Computed values

monoclinic hafnium oxide (P21/c), In_Hf-La_Hf associate, charge -1, spin 1/2, about C1 symmetry, nucleus: Hf with 7 O at 2.05 to 2.21 Å, 2.18 Å from the atom with the most spin | r2SCAN on HSE06 geometries (remark: this charge is never the stable one; the isotropic part lacks core polarization) | isotropic component of the ¹⁷⁷Hf hyperfine tensor -9.04 MHz | dipolar ¹⁷⁷Hf hyperfine coupling constant T (A∥ = a_iso + 2T) -0.47 MHz